{"compound": "aminated m-HfO2(001) with 3.8 bridging NH2/nm² and 3.8 bridging OH/nm²", "system": "O atom (in C6O6W; bonded to C, and to Hf of the surface) of reacted W(CO)6 (turned into C6H2NO6W (with NH2 from the slab, on Hf)), adsorption density 0.95 nm⁻²", "method": "PBEsol ΔSCF on r2SCAN+rVV10 geometries", "remark": "its lab check passed, but had no case like this; the surface is metastable, as it has a lower form; other products may be lower", "O 1s core-level binding energy (CLBE, from the surface's pre-adsorption vacuum level, aligned to one measured peak) [eV]": 537.54, "ΔBE(O 1s) vs. the substrate peak [eV]": 2.72}
{"compound": "α-cristobalite SiO2 (101) with silanol number αOH = 4.9 nm⁻² (single silanols)", "system": "surface O atom (bonded to H and Si, and to Zr of the adsorbate; level with the adsorbate-free surface's top heavy atom) beside the adsorbed product of the step O-Zr(NEtMe)3* + O3 → O-Zr(NEtMe)2(NMeCHMe-OOOH)* (earlier: Zr(NEtMe)4 binds at O-H and loses NEtMe as HNEtMe), adsorption density 0.61 nm⁻²", "method": "HSE06 ΔSCF on r2SCAN+rVV10 geometries", "remark": "its lab check passed, but had no case like this; the product may have lower forms", "O 1s core-level binding energy (CLBE, from the surface's pre-adsorption vacuum level, aligned to one measured peak) [eV]": 538.85, "ΔBE(O 1s) vs. the substrate peak [eV]": 0.90}
{"compound": "hydroxylated monoclinic ZrO2(-111) surface (4.5 bridging OH/nm²)", "system": "surface O atom (bonded to H and Zr, and to Al of the adsorbate; 0.9 Å above the adsorbate-free surface's top heavy atom) beside intact adsorbed AlEt3, adsorption density 0.75 nm⁻²", "method": "PBEsol ΔSCF on r2SCAN+rVV10 geometries", "remark": "its lab check passed, but had no case like this; a bond of the surface opens", "O 1s core-level binding energy (CLBE, from the surface's pre-adsorption vacuum level, aligned to one measured peak) [eV]": 536.47, "ΔBE(O 1s) vs. the substrate peak [eV]": 1.64}
{"compound": "F/a-Al2O3 at 7.2 F atoms nm⁻²", "system": "surface O atom (bonded to 3 Al; 2.4 Å below the adsorbate-free surface's top heavy atom) beside intact adsorbed MgCp2, adsorption density 0.90 nm⁻²", "method": "r2SCAN ΔSCF on r2SCAN+rVV10 geometries", "remark": "its lab check passed, but had no case like this; one small patch, and a learned potential made the glass; the surface is metastable, as it has a lower form; partly dissociated, with a bond stretched by over 18%; a bond of the surface opens", "O 1s core-level binding energy (CLBE, from the surface's pre-adsorption vacuum level, aligned to one measured peak) [eV]": 537.72, "ΔBE(O 1s) vs. the substrate peak [eV]": 0.00, "O 1s BE shift from the substrate line (initial-state part only) [eV]": -0.19, "O 1s XPS shift due to final-state effects, measured from the substrate's own peak [eV]": 0.19}